formula; symmetry; case; theory; remark; result
gaseous IrCp(OH2); -; name: aqua(cyclopentadienyl)iridium; PBE0-D3(BJ)//ωB97X-D3(BJ); "not checked against measurements; a ground state's spin is unsure"; "ionisation energy (vertical) 5.90 eV; IP_ad 5.67 eV; vertical electron affinity (VEA) 0.35 eV; EA_ad (anion is a loosely bound fragment complex) 0.72 eV"
ordered Hf0.5Zr0.5O2; Pc, No. 7; Si on the Hf site paired with an O interstitial, polar orthorhombic phase, Hf and Zr in alternate (001) planes, charge 0, C1 symmetry, local vibrational mode: the only one, mainly a stretch of O-O; RPBE at r²SCAN's lattice; "its lab check passed, but had no case like this; the structure may be metastable in r2SCAN"; ν_harm 974 cm-1
gaseous TaF4(OH); -; name: tetrafluoro(hydroxo)tantalum; ωB97M-V without VV10//ωB97X-D3(BJ); -; net dipole moment 2.21 D
the gas-phase ion-pair formation e⁻ + La(iPrCp) → La⁺ + iPrCp⁻ + e⁻; -; -; r²SCAN-D4//ωB97X-D3(BJ); "not checked against measurements; a ground state's spin is unsure; an atom's spin-orbit lowering may be too small"; thermodynamic energy threshold E_thr at 0 K 7.81 eV
(101)-oriented α-cristobalite SiO2 with a single-silanol surface concentration of 4.9 × 10¹⁴ cm⁻²; -; "C atom (in a molecule with no bond to the surface; bonded to 3 F and C; one of 2 alike) of intact adsorbed hexafluoroacetylacetone (enol), coverage 0.61 per nm²"; r²SCAN+rVV10; -; "minimum C–F bond length 1.33 Å; maximum bond distance r_max(C–F) 1.35 Å; length of the C–C bond 1.54 Å; z coordinate relative to the highest non-hydrogen atom of the slab without adsorbate 2.8 Å"
AlN (aluminum nitride); P6_3mc, No. 186; wurtzite structure, in hydrostatic tension; r²SCAN; not checked against measurements; "ideal hydrostatic tensile strength (first maximum of the true stress) 37.7 GPa; mean linear strain ε_eng at σ_peak 13.5 %; σ_ideal/(3B) 0.059"
single F-for-O substitution in amorphous-phase InGaZnO4; -; at an O site originally bonded to Zn at 1.96 Å, In at 2.03 Å, In at 2.08 Å; DD-PBE0; "a learned potential made the glass; not checked against measurements; one site in one model"; "ΔE_rxn of O vacancy filling (½F2 reference, charge 0 → +1, EF = EC, negative when favored) -3.36 eV; ΔE_rxn of O vacancy filling (½F2 reference, charge +2 → +1, EF = EC, negative when favored) -4.32 eV"
adsorbed atomic O on clean monoclinic ZrO2(001); -; coverage 0.93 per nm²; ωB97M-V//r²SCAN+rVV10; "not checked against measurements; the surface is metastable, as it has a lower form"; "E_ads (negative for stable adsorption) -2.91 eV; adsorption energy E_ads, with ½ E(O2) as the adsorbate reference -0.24 eV"
hexagonal GaN; -; B on the Ga site paired with interstitial H, charge +1, Cs symmetry, local vibrational mode: the 12th highest of 13, in a phonon gap; r²SCAN; -; "fractional contribution to the mode's kinetic energy from the largest contributor of 3 nitrogen atoms 1.52 Å from the defect's boron 0.25; fractional contribution to the mode's kinetic energy from the 2nd largest contributor of 3 nitrogen atoms 1.52 Å from the defect's boron 0.25; KE(defect B)/KE(mode) 0.20; KE(N)/KE(mode) for N at 1.52 Å from defect B (3rd highest ratio of 3 such atoms) 0.08"
a-In–Ga–Zn–O with cation ratio In:Ga:Zn = 1:3:2; -; "Ga atom (neighbours O at 1.81, 1.83 and 1.84 Å; nearest metal Ga at 2.77 Å; 1.84 Å from the defect) with the most spin in its sphere at an O vacancy (charge +1; the missing O was bonded to 1 In and 2 Ga; nearest metals Ga at 1.8 Å, Ga at 1.8 Å, In at 2.5 Å, Ga at 3.0 Å and Zn at 3.2 Å)"; HSE06 on r²SCAN geometries; "not checked against measurements; a learned potential made the glass; this method's Ga and In couplings were 30 to 70% too small in two measured radicals; the isotropic part lacks core polarization; this form is never the stable one in HSE06"; "⁶⁹Ga isotropic hyperfine coupling constant 974 MHz; ⁶⁹Ga principal hyperfine coupling (smallest in magnitude) 904 MHz; principal ⁶⁹Ga hyperfine coupling constant of intermediate magnitude 911 MHz; ⁶⁹Ga hyperfine coupling Azz (largest-magnitude principal value) 1107 MHz"
bare wz-ZnO(10-10); -; ligand transfer O* + Hhfac → O-H* + hfac*, which hands hfac to a top Zn atom (originally bonded to 3 O), 1.34 nm² cell; r²SCAN+rVV10; "the saddle covers only a later part of the step; the saddle may be that of another motion"; "zero-point energy correction to the activation barrier, measured from the initial state of the path 0.00 eV; difference in zero-point vibrational energy between the transition state and the separated reactants 0.00 eV"
the reaction Ir(CH2CHCH2)(CO)3* + O* → Ir(CO)3* + CH2CH(CH2)O* on Ir(111); -; -; harmonic transition-state theory on r²SCAN+rVV10//rev-vdW-DF2; "the same calculation in rev-vdW-DF2 missed its lab check on barriers; a bond is so stretched that an adsorbate may be little more than its pieces; a ligand is bound by another atom than usual; the saddle is only one stage's, and another may be higher; the barrier may be far too high, as the path may not begin at the reactant's lowest pose; DFT didn't follow the whole path"; "log10 of the forward rate coefficient in s⁻¹ per surface site at 200 °C, for unit coverages of the reactants -15.0; log10 of the forward rate coefficient in s⁻¹ per surface site at 300 °C, for unit coverages of the reactants -10.2; log10 of the forward rate coefficient in s⁻¹ per surface site at 400 °C, for unit coverages of the reactants -6.7"
gas-phase reaction AlMe2(OtBu) → AlMe2 + OtBu; -; -; a collision-limit estimate on ωB97M-V//PBE0-D3(BJ); not checked against measurements; "upper-limit estimate of log10(k∞ / s⁻¹) at T = 200 °C -36.1; upper-limit estimate of log10(k∞ / s⁻¹) at T = 300 °C -26.4; upper-limit estimate of log10(k∞ / s⁻¹) at T = 400 °C -19.6"
splitting of CH3CH* into CH3* and CH* on the CoSi2(111) surface with silicon as the outermost layer; -; -; RPBE//rev-vdW-DF2; not checked against measurements; energy of reaction with all species adsorbed separately 0.73 eV
one Mo atom filling a monovacancy 4.1 Å beneath the Cu(111) surface; -; -; rev-vdW-DF2; -; "Δz of Mo from the topmost clean-surface atoms (positive outward) -4.09 Å; Δr(Mo) relative to the lattice site 0.06 Å; Mo–Cu NN distance 2.57 Å; Mo Bader charge 0.48 e; max. host atom displacement 0.09 Å"
Hf2Si2O5N2 (amorphous); -; reaction Hf-O + H2O → Hf-OH + H-O of one molecule with one Hf-O bond, lowest found in a search over such bonds; rev-vdW-DF2 on r²SCAN+rVV10 geometries; "barely checked against measurements; a learned potential made the glass; probably about 0.2 eV too low, to judge by coupled cluster on molecules; the search is unsure in glasses with a metal; the attacked bond doesn't fully break"; energy of the activated complex relative to the free gas and the bare glass -0.84 eV